Simulation summary

With DFT-LDA, we obtain for P_O in Li2O in P42/mnm (site fraction 1/8) an energy of substitution of 6.72 eV.

Calculations on Ta2Al in I41/amd with DFT (PBEsol) yield a N(E) within ~0.4 eV of E_F of 0.524 states/eV per atom.

With HSE06 hybrid DFT, we obtain for Bi4CaSr3Ba4 in I-42m a calculated electronic band gap of 0.00 eV.

With HSE06 hybrid DFT, we obtain for a neutral Pt vacancy in YPt2Cu2 in I4/mmm (25-atom cell) a N(E) within ~0.4 eV of E_F of 0.237 states/eV per atom.

Calculations on Ca3PBr3 in Pm-3m with vdW-DF2 yield a ΔH_f of -2.16 eV atom⁻¹.

With r2SCAN meta-GGA, we obtain for the In2Ag6Au3 (100) surface in C2/m (8.7 Å thick film) a surface energy γ of 0.98 J m⁻².

Calculations on Al5NiCo4 in P4/mmm with MACE-MPA-0 (machine-learned potential) yield a lowest optical phonon frequency at Γ (imaginary shown as negative) of 100.4 1/cm.

With rVV10, we obtain for the Au2RhNb2 (110) surface in Immm (9.3 Å thick film) an E_vac − E_F of 5.03 eV.